First-principles data

| Crystal | Symmetry | System | Theory | Result |
|---|---|---|---|---|
| Nb₂YKO₆ | I4̄2m, #121 | keeping the KLaNb₂O₆ lattice | r²SCAN | electronic density of states near the Fermi level (within about 0.2 eV) 0.390 states/eV per atom |
| V2MoO6 | P-31m | - | MS-PBEl | electronic density of states near the Fermi level (within about 0.2 eV) 0.249 states/eV per atom; spin polarization near the Fermi level 100 %; largest on-site spin moment 1.477 μ_B |